tetragonal BeCdZn2Te4 (space group P-4m2, no. 115) by DFT-PBEsol -> lowest Γ-point phonon frequency excluding acoustic modes (imaginary reported as negative) 35.51 cm⁻¹, mean electronic dielectric constant ε_∞ 8.651, lattice thermal conductivity (κ_xx + κ_yy + κ_zz)/3 at 300 K 6.478 W m-1 K-1, in-plane (⊥ c) lattice thermal conductivity at 300 K 7.288 W m-1 K-1, directionally averaged lattice thermal conductivity at 300 K without isotope scattering 6.689 W m-1 K-1, mean long-wavelength refractive index 2.941
SNF (space group P-421c), at 1 GPa by HSE06+D3(BJ) -> lowest Γ-point phonon frequency excluding acoustic modes (imaginary reported as negative) 54.17 cm⁻¹
2H-WSe2, [11-20], [0001] shear strain component = +1.5% by r²SCAN+D3(BJ) -> lowest Γ-point phonon frequency excluding acoustic modes (imaginary reported as negative) 21.93 cm⁻¹
monoclinic CsZnAs (space group C2/m, no. 12), under 2 GPa pressure by DFT-PBEsol -> lowest Γ-point phonon frequency excluding acoustic modes (imaginary reported as negative) 42.34 cm⁻¹
rhombohedral ordered PbSi1.5Ge2.5 (space group R3m, no. 160) by DFT-PBEsol -> lowest Γ-point phonon frequency excluding acoustic modes (imaginary reported as negative) 24.07 cm⁻¹
rhombohedral In2Se (space group R-3m, no. 166) by PET-MAD-S 1.6 (machine-learned potential) -> lowest Γ-point phonon frequency excluding acoustic modes (imaginary reported as negative) 49.43 cm⁻¹
half-Heusler LuPdBi (space group F-43m) by hybrid DFT (HSE06) -> lowest Γ-point phonon frequency excluding acoustic modes (imaginary reported as negative) 115.8 cm⁻¹
ZnSeO4 (space group I41/a), on the lattice of ZnMoO4 by rVV10 -> lowest Γ-point phonon frequency excluding acoustic modes (imaginary reported as negative) -35.57 cm⁻¹
monoclinic Cd2Sb2O7 (space group C2/m, no. 12) by Hartree-Fock -> lowest Γ-point phonon frequency excluding acoustic modes (imaginary reported as negative) 78.53 cm⁻¹
monoclinic ordered YAl0.5In0.5O3 (space group Cm, no. 8), -3% (100) biaxial strain, out-of-plane dimension fixed by hybrid DFT (HSE06) -> lowest Γ-point phonon frequency excluding acoustic modes (imaginary reported as negative) 91.49 cm⁻¹
monoclinic Hf2SnSSe5 (space group Cm, no. 8), ε_[010] = +3%, uniaxial by vdW-DF2 -> lowest Γ-point phonon frequency excluding acoustic modes (imaginary reported as negative) 33.46 cm⁻¹
monoclinic Li2ZnIn2Se4S (space group Cm, no. 8) by PET-OMat-S (machine-learned potential) -> lowest Γ-point phonon frequency excluding acoustic modes (imaginary reported as negative) 37.56 cm⁻¹
trigonal Ti3C2N (space group P-3m1, no. 164), ε_[1-100] = +2.4%, uniaxial by SevenNet-l3i5 (machine-learned potential) -> lowest Γ-point phonon frequency excluding acoustic modes (imaginary reported as negative) 168.6 cm⁻¹
delafossite YCuO2 (space group R-3m, no. 166) by PBEsol+U -> lowest Γ-point phonon frequency excluding acoustic modes (imaginary reported as negative) 119.4 cm⁻¹, mean electronic dielectric constant ε_∞ 4.513, mean long-wavelength refractive index 2.124, optical anisotropy Δn (n_e − n_o) -0.075
Ba3Sc4O9 (space group R-3) by DFT-PBEsol -> lowest Γ-point phonon frequency excluding acoustic modes (imaginary reported as negative) 52.58 cm⁻¹, mean electronic dielectric constant ε_∞ 4.757, mean long-wavelength refractive index 2.181, optical anisotropy Δn (n_e − n_o) 0.062
stannite-type Cu2CdSnS4, under 6 GPa pressure by DFT (r2SCAN) -> lowest Γ-point phonon frequency excluding acoustic modes (imaginary reported as negative) 49.30 cm⁻¹